We ran DFT-PBE on ordered Cs0.5Na0.5F (R-3m) and found that its wavenumber of the lowest-lying optical phonon at the Brillouin zone centre (negative if imaginary) is 67.05 1/cm, its ⟨ε_∞⟩ is 2.235, its directionally averaged long-wavelength refractive index is 1.495 and its optical anisotropy Δn (n_e − n_o) is -0.026.
When a theta-aluminum oxide(100) slab (film thickness 17.4 Å) is calculated with DFT-PBE, the E_surf is 0.62 J/m2. Experimentally, Al2O3 (phase not stated) has a mean surface energy of 0.905 J/m² (polycrystal).
We ran CHGNet 0.3.0 (machine-learned potential) on a tungsten(111) slab (film thickness 12.9 Å) and found that its E_surf is 2.97 J/m2. Experiment gives W (Im-3m) a mean surface energy of 2.8 J/m² (crystal-vapor).
We ran DFT (LDA) on the (001) surface of PtGe2 (Pnnm) (7.3 Å film) (remark: doubtful) and found that its density of states within about 0.2 eV of the Fermi energy is 0.488 states/eV per atom.
When CdZnSSe (R3m) is calculated with PET-MAD-S 1.6 (machine-learned potential), the cell volume per atom is 24.0 A^3/atom.
When a (010) film of WRe (about 9 Å thick ({110} on the underlying cubic axes), with Ru for the outermost Re) is calculated with DFT-PBE, the ⟨d_NN⟩ is 2.668 Å, the thickness d from the bottommost to the topmost atom is 6.610 Å and the nearest-neighbor distance between a substituted site and the rest of the film is 2.666 Å.
We ran DFT-PBEsol on MnFeCo (Fmm2) and found that its cell volume per atom is 10.7 A^3/atom.
We ran DFT-PBEsol on Pt substituting for Co (next to 4 Co, 4 Fe and 4 Ni) in Fe2Co3Ni3 (P4mm) (8.33% Pt) and found that its density of states within about 0.4 eV of the Fermi energy is 0.907 states/eV per atom, its spin polarization around the Fermi energy is -42.43 %, its net μ_spin per cell is 46.09 μB and its largest atomic spin magnetic moment is 2.680 μB.
We ran DFT-r2SCAN on a neutral vacancy on the C sublattice (V(C)) in Hf2CN (R-3m) (supercell size: 32 atoms, reference: pure elements) (remark: doubtful: it includes the strain energy of another functional's geometry) and found that its E_f is 2.19 eV.
We ran vdW-DF-cx on the (001) surface of α-cristobalite SiO2 (P41212) (7.1 Å film) and found that its electron affinity is 4.70 eV. As measured, SiO2 (amorphous) has an electron affinity of 0.9 eV (300 K, approximate).
We ran PET-MAD-S 1.6 (machine-learned potential) on AlB2N2P (Imm2) and found that its formation enthalpy is -0.81 eV per atom.
When SnPtS2Te2 (P2/m) is calculated with optB88-vdW, the density of states within about 0.4 eV of the Fermi energy is 0.231 states/eV per atom, the G_VRH is 18.72 GPa, the isotropic Young's modulus in the Voigt–Reuss–Hill (VRH) scheme is 47.27 GPa and the VRH Poisson's ratio is 0.263.
When a Na2Au(101) slab (I4/mcm) (film thickness 10.9 Å) is calculated with DFT (LDA), the work function φ is 3.06 eV.
When NbMoSe3Te (P3m1) is calculated with LAK, the density of states within about 0.4 eV of the Fermi energy is 0.408 states/eV per atom.
We ran HSE06@PBE on a zinc-blende Si0.5Ge0.5(110) slab (F-43m) (slab thickness 3.9 Å, H-passivated) and found that its theoretical E_g is 2.86 eV. In the lab, Si0.5Ge0.5 (alloy, amorphous) shows an optical gap of 1.45 eV (film, hydrogenated a-Si,Ge:H, about 50 at.% Ge, glow discharge, Tauc plot).
When a Si dopant on a B site (Si(B)) in CsBe2BO3F2 (R32) (substituted fraction x = 1/4) is calculated with DFT-PBE, the ΔE_sub is 2.11 eV.